Computed values

PdAuTeO6 (C2/c); r²SCAN shifted to the HSE06 gap; direct absorption coefficient at 589 nm: 13 per μm
Dy(0001) deposited on SnS(100); r²SCAN+rVV10 with HSE06 band edges (remark: this method failed a lab check: a barrier's change between two metals on one substrate; 4f levels left out); φBn: 0.40 eV
AgCuZnF6 (P-31c, trigonal), at 300 K; r2SCAN meta-GGA; median MFP of heat-carrying phonons: 7.6 nm; v_median of heat-carrying phonons: 1.7 km/s; median relaxation time of heat-carrying phonons: 3.9 ps
YTiIr2Ga (I-4m2, tetragonal), 193Ir Mössbauer spectrum; r2SCAN meta-GGA; Ir Mössbauer ΔEQ: -5.62 mm/s; iridium electric field gradient (Vzz): -35.0 ×10²¹ V/m²; asymmetry parameter of the electric field gradient at Ir: 0.50
hexagonal Mg3BN3, O_N, site 2c at 1/3 2/3 0.25; r²SCAN with HSE06 band edges; (1+/0) donor level above the valence band: 2.46 eV
PtAu2In6 (Immm, orthorhombic), 197Au Mössbauer spectrum; r2SCAN meta-GGA; Au Mössbauer ΔEQ: -0.05 mm/s
La8CoPd2 (C2/m, monoclinic); r2SCAN meta-GGA; cobalt electric field gradient (Vzz): -8.47 ×10²¹ V/m²; asymmetry parameter of the electric field gradient at Co: 0.48; unsigned quadrupole coupling constant (QCC) of Co: 86.0 MHz; max. NQR freq. (Co): 18.0 MHz; palladium electric field gradient (Vzz): 9.60 ×10²¹ V/m²; asymmetry parameter of the electric field gradient at Pd: 0.33
Zr2CrPd (P4/mmm, tetragonal); r²SCAN+SOC; MAE/V: 0.31 MJ/m³; magnetocrystalline anisotropy energy: 0.14 meV per magnetic atom; μ₀H_a: 3.7 T; magnetic hardness parameter √(K/(μ₀M_s²)): 3.02; BH_max limit: 8 kJ/m³
a-Sc0.8Pr0.2O1.5 gate dielectric on GaN; r²SCAN with hybrid band edges (remark: a learned potential made the glass; 4f levels left out; this method missed its lab check); valence band offset Ev(GaN) − Ev(Sc0.8Pr0.2O1.5): 0.802 eV
sillenite Bi12GeO20, Ge_Bi, in the growth that favours it most; r²SCAN with HSE06 band edges; E_form (EF at midgap): 0.98 eV
GdYCu2O2Te2 (P4mm, tetragonal); r²SCAN+SOC; MAE/V: 0.14 MJ/m³; magnetocrystalline anisotropy energy: 0.13 meV per magnetic atom
CuInZrSe3 (Cmcm, orthorhombic), holes; r²SCAN+SOC (remark: The undoped crystal's own electrons and holes change the coefficient by 10 μV/K or more up to 10¹⁹ per cm³ at 600 K and up to 10²⁰ at 900 K, and the second set's often at heavier doping and lower temperature too. Those values, of which some even have their sign reversed, hang on the gap, and on giving electrons and holes the same relaxation time. r2SCAN usually makes a gap too narrow); absolute Seebeck coefficient S(T = 900 K) at doping level N = 1e+18 cm⁻³: -1 μV/K
CaMoO3 (P21/c, monoclinic); r²SCAN+U shifted to the HSE06 gap; optical constant n at 589 nm: 2.71
Ba3Sc2S6 (I4/mmm, tetragonal); r²SCAN+SOC; Seebeck coefficient S (undoped, DOS scattering, 600 K): 406 μV/K
MnSc2Se4 (C2/m); r²SCAN+SOC; Mn orbital magnetic moment (spin quantization axis along b): 0.014 μB; mL(Mn) with the spin axis along [−0.05 0 1]: 0.014 μB
Ba2MgAs2 (Cmc21, orthorhombic); HSE06+SOC; ratio of electrical conductivity to relaxation time at 600 K without doping: 5e-06 ×10¹⁸ per Ω m s
TlFeW2O8 (P-3m1, trigonal); r²SCAN+SOC; mL(Fe) with the spin axis along [−0.10 −0.21 1]: 0.004 μB
film of Ta(110) on LaScO3(010); r²SCAN+rVV10; interfacial spacing d: 1.39 Å
Cu3MnSe2S2 (C2); r2SCAN meta-GGA; per-axis rms displacement of Cu atoms from equilibrium at 0 K: 0.053 Å; per-axis rms displacement of Mn atoms from equilibrium at 0 K: 0.050 Å; per-axis rms displacement of Se atoms from equilibrium at 0 K: 0.046 Å; per-axis rms displacement of S atoms from equilibrium at 0 K: 0.055 Å
KLaP4O12 (P21, monoclinic), at 300 K; r2SCAN meta-GGA; κL,a: 1.4 W m-1 K-1; b-direction phonon thermal conductivity kph: 0.87 W m-1 K-1; lattice thermal conductivity along the c axis: 0.96 W m-1 K-1
alpha-NbO2 (I41/a), Nb vacancy, site 16f at 0.13 0.38 0.22; r²SCAN with HSE06 band edges (remark: further charges may be stable; The perfect crystal gains by a distortion that a defect or a carrier set off in another calculation, so it is probably unstable at 0 K, and these numbers are for the undistorted form); (3+/1-) transition level below the conduction band: 0.48 eV
BaHgS2 (Pmc21, orthorhombic); HSE06+SOC; Seebeck coefficient S (undoped, DOS scattering, 900 K): -1078 μV/K
β-Ga2O3(100) with a PdAs2 overlayer; r²SCAN with HSE06 band edges (remark: this method failed its lab check); φBn: 1.83 eV; φBp: 2.35 eV
SrLaInO4 (Pca21, orthorhombic), In_La, in the growth that favours it most; r²SCAN with HSE06 band edges; defect formation energy ΔHD,q (q = +1, EF = EV): 0.22 eV
CrFe2Ni (I-4m2, tetragonal); r²SCAN+SOC; μ_orb of Cr (spins ∥ c): -0.013 μB; local orbital moment on Cr for spin quantisation along the a axis: -0.011 μB
Zr6RhPt (I4/mmm, tetragonal); r2SCAN meta-GGA; platinum electric field gradient (Vzz): -15.5 ×10²¹ V/m²; asymmetry parameter of the electric field gradient at Pt: 0.00
theta-Al2O3 (C2/m, monoclinic), (V_O–V_O) defect complex; PBE0; metastable (2+/1+) double donor level above the valence band: 3.81 eV; metastable (1+/0) donor level above the valence band: 3.81 eV
NiRh4Ir (Cmc21), 193Ir Mössbauer spectrum; r2SCAN meta-GGA; Ir Mössbauer ΔEQ: 0.46 mm/s; iridium electric field gradient (Vzz): 2.68 ×10²¹ V/m²; asymmetry parameter of the electric field gradient at Ir: 0.89
CsPt(SO4)2 (P-1, triclinic); r2SCAN meta-GGA; root-mean-square displacement of cesium atoms along a at 298 K: 0.137 Å; root-mean-square displacement of cesium atoms along b at 298 K: 0.152 Å; u_rms of Cs along c at 298 K: 0.148 Å; root-mean-square displacement of platinum atoms along a at 298 K: 0.093 Å; root-mean-square displacement of platinum atoms along b at 298 K: 0.120 Å; u_rms of Pt along c at 298 K: 0.111 Å
ScTiSbO6 (P-31c, trigonal), Ti_Sb, in the growth that favours it most; r²SCAN with HSE06 band edges; E_form (EF at midgap): 0.01 eV
Ba2Sr6Ag (Fm-3m); r2SCAN meta-GGA; strontium electric field gradient (Vzz): -3.76 ×10²¹ V/m²; asymmetry parameter of the electric field gradient at Sr: 0.28; unsigned quadrupole coupling constant (QCC) of Sr: 27.7 MHz; max. NQR freq. (Sr): 4.59 MHz
beta-MgMoO4 (C2/m, monoclinic), Nb_Mo, site 4i at 0.27 0 0.91, in the growth that favours it most; r²SCAN with HSE06 band edges; E_form (EF at midgap): 1.52 eV